Calculated properties

Task: estimate the r²SCAN result for the CsCl-type NiAl Σ5(210)[001] STGB decorated with C interstitials (boundary loaded with 1.36 solute atoms per nm²) (remark: not checked against measurements).
Answer: segregation energy at the most favorable site relative to the corresponding bulk NiAl site, negative if segregating -1.97 eV